Relaxed structures from a DFT study of O on N's site at the threading edge (a-type) dislocation in GaN (P63mc)

They can include metastable forms and reference structures, such as a clean host or a free molecule. Learned potentials proposed many of the starting structures, and made any amorphous part.

The defect in the dipole's cell (Ga340N339O, charge -1), relaxed in r2SCAN:
680
Lattice="27.1075 0 -0.0001 1.6682 27.6389 -0.0003 0 0 10.3674" pbc="T T T"
Ga 19.442 0.151 0.004
Ga 22.792 0.168 0.001
Ga 16.065 0.31 0.006
Ga 26.216 0.365 0.002
Ga 12.662 0.532 0.004
Ga 2.522 0.556 0.002
Ga 5.917 0.709 0.003
Ga 9.275 0.704 0.003
Ga 17.821 2.933 0.001
Ga 21.127 2.882 0
Ga 24.446 2.938 -0.001
Ga 0.719 3.101 0
Ga 14.469 3.09 0.001
Ga 4.14 3.301 0.001
Ga 11.061 3.307 0.001
Ga 7.604 3.474 0.003
Ga 27.396 8.529 -0.001
Ga 14.951 8.573 -0.001
Ga 3.323 8.738 -0.001
Ga 4.56 17.342 -0.001
Ga 7.639 17.41 0
Ga 10.719 17.374 0
Ga 12.318 20.11 0.001
Ga 6.067 20.156 0.001
Ga 9.199 20.173 0.001
Ga 17.297 22.628 0
Ga 14.061 22.801 0
Ga 7.617 22.916 0.001
Ga 10.84 22.899 0.001
Ga 22.768 24.974 0.008
Ga 19.336 25.125 0.011
Ga 26.291 25.268 0.001
Ga 15.911 25.406 0.003
Ga 2.59 25.464 0
Ga 5.941 25.601 0.001
Ga 9.252 25.643 0.002
Ga 12.56 25.576 0.001
Ga 20.657 22.132 0.069
O 21.251 19.337 1.831
N 18.034 8.446 1.948
N 21.158 8.386 1.948
N 24.29 8.416 1.948
N 27.401 8.539 1.947
N 14.944 8.588 1.947
N 3.329 8.758 1.939
N 11.928 8.804 1.938
N 6.154 9.164 1.891
N 9.112 9.193 1.888
N 19.641 11.2 1.938
N 22.702 11.174 1.937
N 16.609 11.34 1.94
N 25.752 11.271 1.938
N 1.647 11.482 1.938
N 13.619 11.549 1.939
N 4.58 11.791 1.924
N 10.686 11.828 1.923
N 7.63 11.93 1.919
N 21.18 13.944 1.923
N 24.206 13.992 1.925
N 18.173 14.082 1.929
N 27.191 14.211 1.935
N 15.198 14.309 1.938
N 3.051 14.477 1.934
N 12.221 14.529 1.935
N 6.093 14.635 1.933
N 9.176 14.65 1.933
N 22.689 16.677 1.898
N 19.714 16.784 1.911
N 25.643 16.922 1.924
N 16.766 17.068 1.934
N 1.509 17.191 1.935
N 13.769 17.262 1.938
N 4.551 17.355 1.939
N 7.636 17.419 1.94
N 10.722 17.387 1.941
N 24.031 19.594 1.896
N 18.427 19.806 1.921
N 26.99 19.897 1.929
N 15.395 19.99 1.938
N 2.95 20.065 1.941
N 12.317 20.116 1.945
N 6.065 20.158 1.946
N 9.198 20.175 1.947
N 25 22.503 1.939
N 28.258 22.705 1.948
N 19.447 0.142 1.974
N 22.797 0.149 1.972
N 16.052 0.306 1.97
N 26.218 0.331 1.965
N 2.521 0.523 1.965
N 12.657 0.507 1.969
N 5.915 0.689 1.971
N 9.271 0.686 1.972
N 17.821 2.92 1.967
N 21.129 2.87 1.965
N 24.447 2.917 1.965
N 0.721 3.07 1.964
N 14.462 3.073 1.967
N 4.14 3.268 1.969
N 11.057 3.278 1.971
N 7.601 3.466 1.984
N 19.519 5.627 1.959
N 22.767 5.619 1.958
N 16.258 5.714 1.961
N 26.04 5.692 1.96
N 2.262 5.853 1.964
N 12.946 5.882 1.965
N 5.682 6.126 1.975
N 9.534 6.159 1.975
N 20.568 22.389 1.979
N 17.3 22.617 1.96
N 4.386 22.841 1.952
N 14.06 22.794 1.956
N 7.615 22.907 1.955
N 10.837 22.891 1.956
N 22.796 24.973 1.986
N 19.292 25.179 1.974
N 26.298 25.232 1.966
N 2.593 25.433 1.96
N 15.896 25.386 1.965
N 5.94 25.58 1.962
N 9.248 25.627 1.964
N 12.554 25.558 1.964
Ga 22.674 18.453 2.547
Ga 19.736 18.596 2.541
Ga 18.92 21.62 2.548
Ga 19.466 1.995 2.594
Ga 22.789 2.003 2.593
Ga 16.109 2.141 2.595
Ga 26.168 2.164 2.595
Ga 12.72 2.344 2.598
Ga 2.469 2.356 2.597
Ga 5.9 2.542 2.601
Ga 9.302 2.541 2.601
Ga 21.139 4.713 2.593
Ga 17.869 4.762 2.593
Ga 24.416 4.759 2.592
Ga 0.633 4.901 2.594
Ga 14.562 4.907 2.594
Ga 4.028 5.099 2.6
Ga 11.18 5.113 2.599
Ga 7.598 5.325 2.638
Ga 19.577 7.468 2.593
Ga 22.733 7.459 2.593
Ga 25.886 7.529 2.593
Ga 16.439 7.554 2.594
Ga 1.899 7.673 2.595
Ga 13.344 7.704 2.595
Ga 4.926 7.885 2.596
Ga 10.338 7.914 2.594
Ga 21.164 10.221 2.59
Ga 18.085 10.284 2.591
Ga 24.254 10.251 2.591
Ga 15.047 10.431 2.592
Ga 27.317 10.376 2.592
Ga 3.219 10.595 2.59
Ga 12.055 10.643 2.589
Ga 6.138 10.955 2.589
Ga 9.137 10.978 2.588
Ga 19.642 13.028 2.584
Ga 22.703 12.999 2.584
Ga 25.754 13.1 2.586
Ga 16.624 13.179 2.586
Ga 1.645 13.321 2.588
Ga 13.643 13.394 2.588
Ga 4.611 13.602 2.591
Ga 10.671 13.638 2.591
Ga 7.639 13.727 2.591
Ga 21.173 15.753 2.573
Ga 24.222 15.803 2.575
Ga 18.167 15.911 2.574
Ga 27.205 16.044 2.584
Ga 15.211 16.157 2.585
Ga 3.073 16.304 2.589
Ga 12.216 16.356 2.59
Ga 6.108 16.452 2.592
Ga 9.173 16.468 2.592
Ga 25.608 18.74 2.578
Ga 16.853 18.921 2.577
Ga 1.465 19.025 2.586
Ga 13.826 19.098 2.588
Ga 4.531 19.183 2.59
Ga 7.637 19.246 2.591
Ga 10.746 19.216 2.591
Ga 26.722 21.713 2.584
Ga 15.641 21.816 2.579
Ga 2.807 21.891 2.587
Ga 12.427 21.947 2.589
Ga 6.018 21.989 2.589
Ga 9.224 22.007 2.59
Ga 20.949 24.124 2.575
Ga 24.618 24.305 2.592
Ga 17.544 24.433 2.582
Ga 28.053 24.523 2.588
Ga 14.188 24.623 2.589
Ga 4.3 24.671 2.589
Ga 7.604 24.742 2.591
Ga 10.887 24.727 2.591
Ga 22.779 26.856 2.592
Ga 19.378 27.002 2.588
Ga 26.215 27.063 2.593
Ga 15.981 27.215 2.594
Ga 2.525 27.261 2.593
Ga 5.916 27.419 2.594
Ga 12.601 27.398 2.594
Ga 9.261 27.471 2.595
Ga 7.642 8.447 2.717
Ga 23.747 21.285 2.686
N 16.448 7.549 4.539
N 19.58 7.468 4.541
N 22.732 7.461 4.541
N 25.881 7.529 4.539
N 1.883 7.666 4.534
N 13.364 7.692 4.534
N 4.895 7.861 4.524
N 10.376 7.887 4.523
N 7.646 8.156 4.511
N 21.164 10.211 4.533
N 24.259 10.241 4.533
N 18.081 10.27 4.534
N 15.041 10.411 4.533
N 27.326 10.36 4.532
N 3.231 10.575 4.529
N 12.047 10.622 4.529
N 6.155 10.911 4.507
N 9.125 10.937 4.505
N 19.634 13.01 4.523
N 22.709 12.984 4.523
N 25.771 13.08 4.525
N 16.609 13.156 4.527
N 1.667 13.296 4.528
N 13.625 13.368 4.53
N 4.631 13.577 4.522
N 10.655 13.613 4.522
N 7.641 13.705 4.519
N 21.173 15.737 4.507
N 24.243 15.784 4.508
N 18.151 15.888 4.512
N 27.226 16.019 4.522
N 15.194 16.127 4.528
N 3.091 16.283 4.528
N 12.202 16.334 4.53
N 6.116 16.436 4.529
N 9.169 16.452 4.529
N 22.691 18.442 4.451
N 19.741 18.587 4.463
N 25.616 18.72 4.506
N 16.842 18.886 4.521
N 1.473 19.007 4.529
N 13.817 19.078 4.534
N 4.535 19.173 4.535
N 7.637 19.238 4.537
N 10.741 19.204 4.537
N 23.55 21.338 4.525
N 18.866 21.59 4.529
N 26.691 21.712 4.539
N 15.634 21.808 4.543
N 2.801 21.894 4.544
N 12.426 21.947 4.546
N 6.016 21.992 4.545
N 9.223 22.01 4.546
N 19.465 2.026 4.561
N 22.795 2.033 4.559
N 16.107 2.176 4.559
N 26.172 2.198 4.556
N 2.47 2.39 4.56
N 12.717 2.377 4.562
N 5.901 2.567 4.57
N 9.299 2.565 4.571
N 21.141 4.73 4.552
N 17.871 4.781 4.553
N 24.417 4.779 4.551
N 0.629 4.926 4.552
N 14.567 4.928 4.554
N 4.024 5.127 4.562
N 11.184 5.138 4.563
N 7.6 5.336 4.595
N 20.978 24.241 4.559
N 24.621 24.332 4.56
N 17.541 24.469 4.558
N 28.05 24.545 4.553
N 14.185 24.642 4.554
N 4.299 24.69 4.552
N 10.885 24.741 4.553
N 7.604 24.758 4.553
N 22.786 26.898 4.57
N 19.378 27.057 4.56
N 26.22 27.102 4.558
N 2.527 27.295 4.556
N 15.977 27.252 4.56
N 5.918 27.446 4.559
N 12.596 27.424 4.561
N 9.26 27.492 4.56
Ga 24.035 19.606 5.148
Ga 19.444 0.168 5.189
Ga 22.795 0.177 5.186
Ga 16.053 0.335 5.192
Ga 26.215 0.363 5.186
Ga 12.661 0.533 5.188
Ga 2.52 0.554 5.186
Ga 5.916 0.708 5.186
Ga 9.275 0.703 5.187
Ga 17.819 2.939 5.185
Ga 21.129 2.887 5.184
Ga 24.447 2.94 5.183
Ga 0.719 3.1 5.184
Ga 14.464 3.097 5.185
Ga 4.14 3.3 5.185
Ga 11.06 3.307 5.185
Ga 7.604 3.473 5.186
Ga 19.52 5.634 5.182
Ga 22.765 5.628 5.182
Ga 16.263 5.722 5.18
Ga 26.035 5.704 5.18
Ga 2.255 5.866 5.176
Ga 12.955 5.891 5.176
Ga 5.685 6.15 5.173
Ga 9.533 6.186 5.172
Ga 18.036 8.438 5.183
Ga 21.158 8.382 5.182
Ga 24.289 8.411 5.182
Ga 27.397 8.528 5.183
Ga 14.95 8.574 5.183
Ga 3.323 8.738 5.183
Ga 11.939 8.782 5.182
Ga 6.189 9.108 5.162
Ga 9.086 9.138 5.16
Ga 19.637 11.19 5.181
Ga 22.704 11.166 5.181
Ga 16.602 11.324 5.182
Ga 25.76 11.257 5.182
Ga 1.659 11.461 5.18
Ga 13.612 11.527 5.18
Ga 4.603 11.763 5.177
Ga 10.67 11.8 5.177
Ga 7.634 11.906 5.175
Ga 21.176 13.935 5.178
Ga 24.216 13.979 5.18
Ga 18.162 14.068 5.179
Ga 27.208 14.19 5.178
Ga 15.185 14.287 5.178
Ga 3.071 14.456 5.18
Ga 12.208 14.508 5.181
Ga 6.103 14.619 5.181
Ga 9.172 14.635 5.181
Ga 22.699 16.664 5.177
Ga 19.701 16.769 5.174
Ga 25.658 16.906 5.172
Ga 16.756 17.048 5.175
Ga 1.522 17.172 5.179
Ga 13.763 17.243 5.182
Ga 4.56 17.343 5.183
Ga 7.639 17.41 5.184
Ga 10.719 17.374 5.184
Ga 18.424 19.786 5.182
Ga 26.984 19.883 5.176
Ga 15.405 19.975 5.184
Ga 2.947 20.058 5.182
Ga 12.323 20.109 5.185
Ga 6.066 20.156 5.184
Ga 9.201 20.172 5.185
Ga 24.93 22.494 5.157
Ga 17.307 22.63 5.188
Ga 28.234 22.711 5.174
Ga 14.075 22.799 5.184
Ga 4.38 22.851 5.182
Ga 7.616 22.916 5.184
Ga 10.845 22.898 5.184
Ga 22.78 25.012 5.201
Ga 19.291 25.226 5.209
Ga 26.284 25.262 5.186
Ga 15.907 25.408 5.189
Ga 2.586 25.46 5.184
Ga 5.939 25.6 5.184
Ga 9.252 25.642 5.185
Ga 12.561 25.574 5.186
Ga 21.258 19.256 5.309
Ga 20.395 22.544 5.288
N 26.218 0.331 7.149
N 2.521 0.523 7.149
N 21.129 2.87 7.149
N 24.447 2.917 7.149
N 0.721 3.07 7.148
N 19.519 5.628 7.143
N 22.767 5.62 7.142
N 16.258 5.715 7.145
N 26.039 5.692 7.144
N 2.262 5.853 7.147
N 12.946 5.883 7.149
N 18.034 8.447 7.132
N 21.158 8.387 7.132
N 24.29 8.417 7.132
N 27.4 8.539 7.131
N 14.944 8.589 7.131
N 3.33 8.757 7.123
N 11.928 8.804 7.121
N 6.154 9.163 7.075
N 9.112 9.193 7.071
N 19.642 11.204 7.122
N 22.702 11.178 7.121
N 16.61 11.342 7.124
N 25.752 11.272 7.123
N 1.648 11.479 7.122
N 13.619 11.548 7.122
N 4.581 11.79 7.108
N 10.686 11.827 7.107
N 7.631 11.93 7.103
N 21.181 13.955 7.108
N 24.206 13.998 7.112
N 18.174 14.089 7.115
N 27.194 14.206 7.116
N 15.196 14.307 7.12
N 3.052 14.476 7.118
N 12.221 14.528 7.119
N 6.093 14.634 7.116
N 9.176 14.65 7.117
N 22.695 16.702 7.093
N 19.712 16.81 7.096
N 25.655 16.911 7.105
N 16.76 17.063 7.115
N 1.513 17.189 7.119
N 13.767 17.26 7.122
N 4.553 17.355 7.123
N 7.636 17.419 7.124
N 10.721 17.386 7.124
N 21.265 19.528 7.09
N 24.084 19.563 7.06
N 18.39 19.802 7.102
N 27.006 19.895 7.117
N 15.384 19.989 7.122
N 2.957 20.066 7.124
N 12.312 20.116 7.128
N 6.068 20.159 7.129
N 9.197 20.176 7.13
N 20.477 22.443 7.11
N 25.013 22.505 7.103
N 17.283 22.622 7.13
N 28.262 22.706 7.126
N 4.388 22.842 7.134
N 14.055 22.795 7.136
N 7.615 22.908 7.138
N 10.836 22.892 7.138
N 26.299 25.231 7.149
N 2.593 25.433 7.143
N 15.893 25.388 7.148
N 5.94 25.58 7.145
N 9.248 25.627 7.147
N 12.553 25.559 7.147
N 19.447 0.143 7.158
N 22.796 0.149 7.156
N 16.05 0.31 7.156
N 12.656 0.509 7.152
N 5.915 0.689 7.155
N 9.271 0.686 7.156
N 17.821 2.92 7.15
N 14.461 3.074 7.151
N 4.14 3.268 7.153
N 11.057 3.279 7.155
N 7.601 3.466 7.167
N 5.682 6.125 7.159
N 9.533 6.159 7.159
N 22.797 24.969 7.173
N 19.287 25.193 7.169
Ga 19.467 1.995 7.78
Ga 22.789 2.002 7.778
Ga 16.108 2.143 7.782
Ga 26.168 2.164 7.778
Ga 12.72 2.344 7.782
Ga 2.469 2.356 7.781
Ga 5.9 2.543 7.784
Ga 9.302 2.542 7.785
Ga 21.139 4.713 7.777
Ga 17.869 4.763 7.777
Ga 24.415 4.76 7.777
Ga 0.633 4.901 7.778
Ga 14.562 4.908 7.778
Ga 4.027 5.099 7.783
Ga 11.18 5.113 7.783
Ga 7.598 5.326 7.821
Ga 19.577 7.469 7.777
Ga 22.732 7.46 7.777
Ga 25.886 7.53 7.777
Ga 16.44 7.554 7.778
Ga 1.899 7.673 7.779
Ga 13.344 7.704 7.779
Ga 4.926 7.885 7.78
Ga 10.338 7.914 7.778
Ga 21.164 10.224 7.775
Ga 18.086 10.286 7.776
Ga 24.253 10.253 7.775
Ga 15.048 10.432 7.776
Ga 27.317 10.377 7.776
Ga 3.219 10.594 7.774
Ga 12.055 10.643 7.773
Ga 6.138 10.954 7.773
Ga 9.137 10.978 7.772
Ga 19.644 13.035 7.77
Ga 22.702 13.005 7.77
Ga 25.753 13.102 7.772
Ga 16.626 13.183 7.772
Ga 1.647 13.317 7.772
Ga 13.642 13.393 7.772
Ga 4.612 13.601 7.775
Ga 10.67 13.637 7.775
Ga 7.639 13.726 7.774
Ga 21.173 15.774 7.759
Ga 24.22 15.815 7.769
Ga 18.173 15.925 7.768
Ga 27.211 16.037 7.769
Ga 15.209 16.153 7.77
Ga 3.076 16.303 7.773
Ga 12.215 16.355 7.775
Ga 6.11 16.451 7.776
Ga 9.173 16.467 7.776
Ga 22.657 18.508 7.774
Ga 19.765 18.653 7.775
Ga 25.631 18.723 7.768
Ga 16.839 18.912 7.768
Ga 1.477 19.023 7.772
Ga 13.819 19.097 7.774
Ga 4.535 19.183 7.774
Ga 7.637 19.246 7.775
Ga 10.743 19.215 7.775
Ga 18.874 21.6 7.776
Ga 26.734 21.713 7.768
Ga 15.631 21.815 7.77
Ga 2.81 21.891 7.769
Ga 12.424 21.948 7.772
Ga 6.019 21.989 7.772
Ga 9.223 22.008 7.773
Ga 20.956 24.127 7.819
Ga 24.624 24.296 7.781
Ga 17.538 24.433 7.775
Ga 28.055 24.523 7.772
Ga 14.186 24.623 7.774
Ga 4.301 24.671 7.773
Ga 7.605 24.743 7.775
Ga 10.887 24.727 7.775
Ga 22.779 26.855 7.782
Ga 19.377 27.008 7.792
Ga 26.215 27.063 7.776
Ga 15.98 27.216 7.78
Ga 2.525 27.261 7.777
Ga 5.917 27.419 7.777
Ga 12.6 27.399 7.778
Ga 9.261 27.471 7.778
Ga 7.642 8.446 7.901
Ga 23.815 21.242 7.858
N 19.465 2.016 9.745
N 22.794 2.028 9.743
N 16.112 2.162 9.745
N 26.172 2.2 9.739
N 2.471 2.392 9.743
N 12.718 2.376 9.746
N 21.14 4.727 9.736
N 17.871 4.777 9.737
N 24.416 4.778 9.735
N 0.629 4.927 9.736
N 14.569 4.924 9.738
N 4.024 5.128 9.745
N 11.184 5.138 9.746
N 16.448 7.548 9.723
N 19.58 7.467 9.725
N 22.732 7.46 9.724
N 25.88 7.53 9.723
N 1.883 7.667 9.718
N 13.365 7.69 9.718
N 4.895 7.862 9.708
N 10.376 7.886 9.706
N 7.646 8.156 9.695
N 21.165 10.212 9.717
N 24.258 10.242 9.717
N 18.082 10.27 9.717
N 15.042 10.411 9.717
N 27.324 10.362 9.717
N 3.23 10.575 9.713
N 12.047 10.621 9.713
N 6.155 10.911 9.691
N 9.125 10.937 9.688
N 19.637 13.013 9.707
N 22.707 12.988 9.707
N 25.764 13.088 9.71
N 16.613 13.158 9.712
N 1.666 13.295 9.712
N 13.626 13.366 9.714
N 4.63 13.576 9.706
N 10.656 13.612 9.706
N 7.641 13.704 9.702
N 21.171 15.745 9.687
N 24.22 15.808 9.699
N 18.165 15.897 9.703
N 27.225 16.015 9.708
N 15.193 16.123 9.713
N 3.091 16.281 9.712
N 12.201 16.333 9.714
N 6.116 16.435 9.713
N 9.168 16.451 9.713
N 22.641 18.513 9.685
N 19.758 18.609 9.69
N 25.629 18.71 9.699
N 16.819 18.874 9.71
N 1.481 19.005 9.714
N 13.807 19.077 9.719
N 4.538 19.171 9.719
N 7.637 19.237 9.721
N 10.737 19.203 9.721
N 23.714 21.332 9.676
N 18.752 21.594 9.715
N 26.743 21.719 9.724
N 15.599 21.812 9.73
N 2.818 21.894 9.726
N 12.413 21.948 9.73
N 6.02 21.992 9.728
N 9.22 22.01 9.729
N 24.64 24.333 9.747
N 17.533 24.468 9.743
N 28.059 24.549 9.737
N 14.182 24.645 9.739
N 4.302 24.692 9.736
N 10.884 24.743 9.737
N 7.604 24.759 9.736
N 26.223 27.105 9.741
N 2.529 27.298 9.739
N 15.977 27.251 9.744
N 5.919 27.447 9.743
N 12.596 27.426 9.744
N 9.26 27.494 9.744
N 5.901 2.567 9.753
N 9.299 2.565 9.754
N 7.6 5.337 9.779
N 21.007 24.117 9.778
N 22.785 26.88 9.756
N 19.39 27.011 9.757
Ga 6.189 9.108 10.346
Ga 9.086 9.137 10.343
Ga 22.665 16.734 10.341
Ga 19.724 16.825 10.343
Ga 24.044 19.602 10.334
Ga 18.411 19.789 10.34
Ga 21.251 19.762 10.261
Ga 24.996 22.504 10.345
Ga 19.52 5.633 10.366
Ga 22.765 5.627 10.365
Ga 16.264 5.72 10.364
Ga 26.034 5.704 10.363
Ga 2.255 5.867 10.36
Ga 12.957 5.889 10.359
Ga 5.685 6.15 10.356
Ga 9.534 6.185 10.355
Ga 18.036 8.439 10.366
Ga 21.157 8.383 10.366
Ga 24.288 8.412 10.366
Ga 11.94 8.78 10.365
Ga 19.638 11.193 10.364
Ga 22.703 11.17 10.364
Ga 16.604 11.326 10.364
Ga 25.757 11.262 10.365
Ga 1.658 11.461 10.365
Ga 13.613 11.526 10.364
Ga 4.603 11.763 10.361
Ga 10.67 11.8 10.36
Ga 7.634 11.906 10.359
Ga 21.176 13.95 10.356
Ga 24.205 13.997 10.359
Ga 18.168 14.079 10.358
Ga 27.206 14.189 10.363
Ga 15.186 14.285 10.362
Ga 3.07 14.455 10.364
Ga 12.209 14.507 10.365
Ga 6.103 14.619 10.365
Ga 9.172 14.635 10.365
Ga 25.653 16.902 10.356
Ga 16.76 17.044 10.357
Ga 1.52 17.171 10.362
Ga 13.764 17.243 10.365
Ga 26.991 19.886 10.353
Ga 15.397 19.979 10.362
Ga 2.952 20.059 10.366
Ga 28.262 22.717 10.361
Ga 4.388 22.853 10.366
